DFT results

| Compound | Space group | Case | Method | Remark | Result |
|---|---|---|---|---|---|
| w-Al0.67Sc0.33N(0001) capacitor (Pt(111) electrodes, shorted, V = 0) | - | 8 cation planes thick, ordered alloy with zigzag chains of the rarer cation, at +2% biaxial strain, fcc Pt strained to fit the film, abrupt single-domain model | RPBE on r2SCAN+rVV10 geometries | the same calculation in HSE06 missed its lab check | Schottky barrier for electrons Φ_Bn (P away from the contact) 1.40 eV; electron Schottky barrier height with polarization pointing toward the interface 1.50 eV; hole Schottky barrier height with polarization pointing away from the interface 1.05 eV; Schottky barrier for holes Φ_Bp (P toward the contact) 0.95 eV |
| wurtzite ZnO with Mg on 16.7% of the cation sites | - | (0001) film at -2% biaxial strain, one quasi-random Zn40Mg8O48 cell, uniform polarization reversal through the layered hexagonal structure | HSE06 on r2SCAN+rVV10 geometries | not checked against measurements | energy barrier for polarization reversal 363.0 meV per formula unit |
| single As-for-Ni substitution 4.0 Å under the mixed Ni–Si termination of NiSi(111) | - | axes b < a < c | RPBE on rescaled rev-vdW-DF2 geometries | the same calculation in rev-vdW-DF2 missed its lab check on pure metals; metastable, as a structure with a displaced host atom lies over 1 eV lower | E_f(As_Ni) vs. AsH3(g) − 3/2 H2(g) and FM solid Ni 2.81 eV |
| SiH2I2 on a free-standing graphene monolayer | - | coverage 0.77 per nm², intact | r2SCAN+rVV10 | - | shortest nonbonded I···C distance between adsorbate I and surface C 3.78 angstrom; largest change in I–Si bond distance upon adsorption 0.003 angstrom; largest change in Si–H bond distance upon adsorption 0.001 angstrom |
| clean (100) facet of the cubic polymorph of TaN (distorted structure) | - | C atom (in C5H7O; bonded to 2 C, and to Ta of the surface) of reacted acetylacetone (enol) (split into C5H7O (on Ta) and OH (on Ta)), coverage 0.65 per nm² | PBEsol ΔSCF on r2SCAN+rVV10 geometries | its lab check passed, but had no case like this; the thin slab distorts; the surface is metastable, as it has a lower form; the slab is probably too thin, so it may be 0.4 eV off; other products may be lower | C 1s binding energy (referenced to the Fermi level, calibrated to one measured line) 282.98 eV |
| ZrN | Fm-3m | Pt on Zr's site, rich limits set by the pure elements or spontaneous vacancies, ignoring other compounds | optB86b-vdW on r2SCAN geometries | not checked against measurements | solution energy of Pt under Zr-rich conditions, relative to bulk Pt 5.16 eV; solution energy of Pt under N-rich conditions, relative to bulk Pt 2.34 eV |
| intermediate in the aqueous cleavage of the Si-O bond of Si(OSiH3)2(CH3)-OSiH3 (a cluster model of a low-k organosilicate) by HO2⁻ (keeping its O-O bond) | - | 3 further explicit waters, etchant at 1 mol/L, associative path; at this point: adduct | B3LYP-D4/C-PCM | - | Si–O distance to the leaving group 1.694 angstrom |
| 2×1-reconstructed (100) face of silicon with each row consisting of identically oriented NH2–Si–Si–H dimers | - | band of the Si-H stretch of SiH bonded to three Si (one mode per cell) at the reacting site after the step N-H* + SiMe3(NMe2) → N-SiMe3* + HNMe2, 1.2 nm² cell | DFT (PBEsol) | the product may have lower forms | bond length averaged over the stretching bonds 1.509 angstrom |
| B1 tantalum monocarbide | - | interstitial B (B_i) diffusion, path: the lowest for long-range travel | r2SCAN meta-GGA | a rival form or path lies close; not checked against measurements | migration volume (positive if pressure raises the barrier) 2.8 Å3; rate of change of the diffusion barrier with equibiaxial tensile strain in the (001) plane, lowest value over orientations -231 meV/%; highest slope of migration energy vs. tensile biaxial strain in the (001) plane among hop orientations -27 meV/%; lower limit over orientations of the slope of hopping barrier versus tensile strain, uniaxial loading along [100] -98 meV/%; max. dE_m/dε over orientations (uniaxial stress ∥ [100], tensile ε > 0) 75 meV/% |
| H-terminated Si0.5Ge0.5(100)-(2×1) with one H per dimer atom | - | reaction Si-H* + Ti(OiPr)4 → Si-Ti(OiPr)3* + iPrOH (ligand exchange on a hydrogen-ended surface), 1.22 nm² cell | ωB97M-V//r2SCAN+rVV10 | not checked against measurements; one random arrangement of the alloy | energy of adsorption before reaction, with negative values for bound states -0.97 eV; net reaction energy including product desorption, from separated reactants to separated products 0.33 eV; energy change from separated reactants to products still adsorbed on the surface -0.13 eV; energy cost of desorbing the gaseous product from the surface 0.46 eV |
| ilmenite phase of LaScO3 | - | stress-free, space group R-3 | r2SCAN+rVV10 | not checked against measurements; the ilmenite-type cell's phonons weren't tested | mean lanthanum–ligand distance 2.413 angstrom; effective number of neighbours coordinating lanthanum 5.6; mean scandium–ligand distance 2.131 angstrom; effective number of neighbours coordinating scandium 5.9 |
| NiAs-type NiBi | P63/mmc | - | LAK | not checked against measurements | a-axis ρ₀λ figure of merit in the constant-mean-free-path approximation 8.77 ×10⁻¹⁶ Ω m²; (ρ₀λ)_c, constant mean free path 10.3 ×10⁻¹⁶ Ω m²; direction-averaged ρ₀λ product (constant mean free path approximation) 9.22 ×10⁻¹⁶ Ω m² |